{"formula": "AlIn4AgTe8", "sg": "P-42m, #111", "xc": "DFT (PBEsol)", "calculated bandgap [eV]": 0.42}
{"formula": "Al4InAs2P3", "sg": "R3m, #160", "xc": "DFT (PBEsol)", "frequency of the lowest Γ-point optical mode (negative values denote imaginary frequencies) [cm-1]": 46.96}
{"formula": "InB2N2P", "sg": "P3m1, #156", "xc": "HSE06+D3(BJ)", "remark": "doubtful: it relaxed to a cell whose proportions differ from the given one's by over 8%", "c33 [GPa]": 44.50, "c44 [GPa]": 9.88, "Poisson's ratio (Hill)": 0.255}
{"formula": "AlNbO4", "sg": "F-43m", "xc": "AM05", "V/N [Å³/atom]": 23.7}
{"formula": "PbNa2GeCl6", "sg": "R3, #146", "xc": "r2SCAN meta-GGA", "direction-averaged hole mass mh (harmonic mean) [mₑ]": 1.166}
{"formula": "Mg3Ge2ZnO6", "sg": "Pm, #6", "xc": "rVV10", "calculated bandgap [eV]": 2.03}
{"formula": "Cu2GeSTe2", "sg": "Imm2", "xc": "HSE06 hybrid DFT", "frequency of the lowest Γ-point optical mode (negative values denote imaginary frequencies) [cm-1]": 44.01}
{"formula": "Cr2AlGaS6", "sg": "Cm", "xc": "PBEsol+SOC", "total magnetic moment per atom [μ_B/atom]": 0.60}
{"formula": "YPd2Ga", "sg": "P63/mmc", "case": "at 9 GPa", "xc": "LDA+SOC", "average DOS within approximately ±0.2 eV of the Fermi level [states/eV per atom]": 0.513}
{"formula": "Sr2SBr2", "sg": "C2/m", "xc": "HSE06+D3", "lattice parameter a [Å]": 4.392, "lattice constant c [Å]": 29.77, "crystal density [g/cm^3]": 3.678, "avg. NN distance rNN [Å]": 3.025, "mean separation ⟨d⟩ between sulfur and its 6 closest neighbors [Å]": 3.054}
{"formula": "Zn2Ca7SrBa2", "sg": "I4mm, #107", "xc": "DFT (PBEsol)", "average DOS within approximately ±0.4 eV of the Fermi level [states/eV per atom]": 1.183, "VRH shear modulus G [GPa]": 10.21, "E_VRH [GPa]": 25.75, "c11 [GPa]": 27.24, "c12 [GPa]": 13.95, "c13 [GPa]": 13.50}
{"formula": "Sc3Au2Rh", "sg": "P4/mmm", "xc": "DFT (PBEsol)", "K0 [GPa]": 127}